DFT results

Within HSE06 hybrid DFT, Ba2BiPdO6 in C2/m is found to have a max. abs. magnetic moment per Pd atom (within atomic spheres) of 0.50 Bohr magnetons.
C18H24CuN6O6 in P-1 was studied in HSE06 hybrid DFT, where its max. abs. magnetic moment per Cu atom (within atomic spheres) equals 0.68 Bohr magnetons.
Ca3Ni2O7 in Cmc2_1 was studied in HSE06 hybrid DFT, where its max. abs. magnetic moment per Ni atom (within atomic spheres) equals 0.14 Bohr magnetons.
Within HSE06 hybrid DFT, AlLa2NiO6 in C2/m is found to have a max. abs. magnetic moment per Ni atom (within atomic spheres) of 0.91 Bohr magnetons.
Within HSE06 hybrid DFT, CuIn2Se2S2 in C2 is found to have a max. abs. magnetic moment per Cu atom (within atomic spheres) of 0.40 Bohr magnetons and a max. abs. magnetic moment per Se atom (within atomic spheres) of 0.13 Bohr magnetons.
Cl8Cs2TlU in P2/m was studied in HSE06 hybrid DFT, where its max. abs. magnetic moment per U atom (within atomic spheres) equals 1.07 Bohr magnetons.
Ag6F12V in R-3 was studied in HSE06 hybrid DFT (remark: HSE06 closes the semilocal gap, though in our runs on magnetic salts it nearly always widened so narrow a gap, so its electrons may have settled in another state), where its max. abs. magnetic moment per V atom (within atomic spheres) equals 0.73 Bohr magnetons, its max. abs. magnetic moment per Ag atom (within atomic spheres) equals 0.24 Bohr magnetons and its max. abs. magnetic moment per F atom (within atomic spheres) equals 0.10 Bohr magnetons.
Within HSE06 hybrid DFT, Br6CeKNa2 in R3 is found to have a max. abs. magnetic moment per Ce atom (within atomic spheres) of 0.99 Bohr magnetons.
Within HSE06 hybrid DFT, YB12H12 in C2/c is found to have a max. abs. magnetic moment per Y atom (within atomic spheres) of 0.25 Bohr magnetons.
Within HSE06 hybrid DFT, K2Ni(SeO4)2·6H2O in P21/c is found to have a max. abs. magnetic moment per Ni atom (within atomic spheres) of 1.74 Bohr magnetons.
CeOS2Sb in P2_1/m was studied in HSE06 hybrid DFT, where its max. abs. magnetic moment per Ce atom (within atomic spheres) equals 0.89 Bohr magnetons.
Within HSE06 hybrid DFT, AgCu2NiCl6 in R-3 is found to have a max. abs. magnetic moment per Ni atom (within atomic spheres) of 1.69 Bohr magnetons and a max. abs. magnetic moment per Cu atom (within atomic spheres) of 0.34 Bohr magnetons.
Within HSE06 hybrid DFT, CeSe3Yb in Cmcm is found to have a max. abs. magnetic moment per Ce atom (within atomic spheres) of 0.98 Bohr magnetons and a max. abs. magnetic moment per Yb atom (within atomic spheres) of 0.96 Bohr magnetons.
Within HSE06 hybrid DFT, F7Fr3U in Cm is found to have a max. abs. magnetic moment per U atom (within atomic spheres) of 1.67 Bohr magnetons.
AgO8TeZr2 in C2/m was studied in HSE06 hybrid DFT, where its max. abs. magnetic moment per Ag atom (within atomic spheres) equals 0.53 Bohr magnetons.
Within HSE06 hybrid DFT, BiCl6NaV in P-31c is found to have a max. abs. magnetic moment per V atom (within atomic spheres) of 2.51 Bohr magnetons.
AgMo2O13P3 in P2_1/c was studied in HSE06 hybrid DFT, where its max. abs. magnetic moment per Mo atom (within atomic spheres) equals 0.42 Bohr magnetons.
Ca3Fe2Ga2O10 in Pc was studied in HSE06 hybrid DFT, where its max. abs. magnetic moment per Fe atom (within atomic spheres) equals 3.30 Bohr magnetons and its max. abs. magnetic moment per O atom (within atomic spheres) equals 0.14 Bohr magnetons.
Cu2Mo(NH3)4(CN)8 in Fdd2 was studied in HSE06 hybrid DFT, where its max. abs. magnetic moment per Cu atom (within atomic spheres) equals 0.74 Bohr magnetons.
Within HSE06 hybrid DFT, AlMo4S8 in F-43m is found to have a max. abs. magnetic moment per Mo atom (within atomic spheres) of 0.18 Bohr magnetons.
Ba2CuPtO6 in P-3m1 was studied in HSE06 hybrid DFT, where its max. abs. magnetic moment per Cu atom (within atomic spheres) equals 1.00 Bohr magnetons, its max. abs. magnetic moment per Pt atom (within atomic spheres) equals 0.40 Bohr magnetons and its max. abs. magnetic moment per O atom (within atomic spheres) equals 0.23 Bohr magnetons.
Within HSE06 hybrid DFT, NiO6PtSr2 in P2_1/c is found to have a max. abs. magnetic moment per Ni atom (within atomic spheres) of 1.75 Bohr magnetons, a max. abs. magnetic moment per Pt atom (within atomic spheres) of 0.69 Bohr magnetons and a max. abs. magnetic moment per O atom (within atomic spheres) of 0.22 Bohr magnetons.
Within HSE06 hybrid DFT, Ag2V3TeS6 in Amm2 is found to have a max. abs. magnetic moment per V atom (within atomic spheres) of 1.22 Bohr magnetons.
Within HSE06 hybrid DFT, inverse spinel nickel aluminate in P4_122 is found to have a max. abs. magnetic moment per Ni atom (within atomic spheres) of 1.70 Bohr magnetons.